Q: What does r2SCAN give for a neutral molybdenum vacancy defect (site 7 of 8) in Ta$_{3}$WMo$_{8}$ (P1) (cell size N$_{atoms}$ = 24)?
A: The average outward relaxation of the first-neighbor shell around the defect is -0.032 Å and the maximum displacement of a host atom from its unrelaxed position is 0.084 Å.